compound & space group & case & theory & result \\
\hline
tetragonal TaRh$_2$Al$_5$ & I4/mmm, no. 139 & at 6 GPa & HSE06 & density of states within about 0.2 eV of the Fermi level 0.116 states/eV per atom; shear modulus (Hill average) 115.0 GPa; Young's modulus (Hill average) 286.7 GPa; elastic constant C11 328.1 GPa; elastic constant C12 115.6 GPa; elastic constant C13 128.0 GPa \\
Ge & - & - & PBEsol+SOC & density of states within about 0.2 eV of the Fermi level 0.023 states/eV per atom \\
Pd2BiTe & P-6m2 & -2.4% uniaxial strain along [1-100] & LDA & density of states within about 0.2 eV of the Fermi level 0.510 states/eV per atom; mean Fermi velocity 5.896 10⁵ m/s \\
BaPdSb & P63/mmc & - & HSE06 & density of states within about 0.2 eV of the Fermi level 0.433 states/eV per atom \\